| compound | case | functional | remark | result |
|---|---|---|---|---|
| parallel bilayer BN on the sliding pathway with initial state Ab Bc and final state Ab Ca | compressive normal stress of 1 GPa across the layers, letters run bottom to top, capital letters denote anions | LDA | not checked against measurements | energy of a shear domain wall (Frenkel-Kontorova model) 0.860 eV/nm; energy of a tensile domain wall (Frenkel-Kontorova model) 1.391 eV/nm; width of a tensile domain wall (Frenkel-Kontorova model) 9.15 nm |
| gas-phase dissociation GaH(OiPr) → Ga(OiPr) + H | - | CCSD(T)//ωB97X-D3(BJ) | not checked against measurements | bond dissociation energy at 0 K 1.01 eV |
| amorphous 2:1:1 indium-gallium-zinc oxide | Zn atom (bonded to 4 O; 3.49 Å from the defect) at an O vacancy (charge +2; the missing O was bonded to 2 Ga and 1 Zn; nearest metals Zn at 2.0 Å, Ga at 2.2 Å, Ga at 2.3 Å, Ga at 2.5 Å and Ga at 3.3 Å) | r²SCAN | not checked against measurements; a learned potential made the glass; without the cell's charged background, about 0.2 eV higher per unit of positive charge; with the core hole its sign may differ | initial-state Zn 1s binding-energy shift (relative to its element's mean in the defect-free film) 0.36 eV; initial-state Zn 1s binding-energy shift (relative to the same atom without the defect) 0.17 eV |
| amorphous 5:1:3 indium-gallium-zinc oxide | O atom (neighbours In at 2.07 Å (which has 5 O), In at 2.12 Å (6 O), In at 2.23 Å (5 O), In at 2.28 Å (5 O); 2.43 Å from the defect) at an O vacancy (charge +2; the missing O was bonded to 3 In; nearest metals In at 2.1 Å, In at 2.4 Å, In at 2.5 Å, Ga at 3.1 Å and Zn at 3.5 Å) | LAK with a full core hole on r2SCAN geometries | such values missed their lab check; a learned potential made the glass | shift of the onset of the O K-edge absorption (relative to the same atom without the defect) -0.15 eV; shift of the centroid of the O K-edge absorption (relative to the same atom without the defect) 0.59 eV |
| gas-phase DEA reaction SiHBrI + e⁻ → SiHI + Br⁻ | - | ωB97M-V//ωB97X-D3(BJ) | not checked against measurements | thermochemical threshold energy at 0 K -0.76 eV |
| free-standing (101) slab of polar orthorhombic (Pca21) ZrO$_2$ with 8 cation layers | biaxially strained by +3%, positive and negative faces capped with OH⁻ and H⁺ respectively, 1 of each per 39 Å² cell, polar axis [001] | PBEsol on r2SCAN+rVV10 geometries | not checked against measurements; sensitive to the arrangement of H | vacuum level at the polarization's positive face minus that at its negative face 1.38 eV |
| gas-phase dissociation SiMe2(NMe2)2 → SiMe(NMe2)2 + CH3 | - | r2SCAN-D4//ωB97X-D3(BJ) | not checked against measurements | bond dissociation energy at 0 K 3.57 eV |
| silylation channel of the gas-phase SiH(CH$_3$)$_3$ + Si$_2$H$_6$ reaction leading to CH$_3$SiH(CH$_3$)SiH$_3$ + SiH$_3$CH$_3$ | - | r2SCAN-D4//ωB97X-D3(BJ) | not checked against measurements | activation enthalpy at 298 K (from separated reactants, singlet path) 328.1 kJ/mol |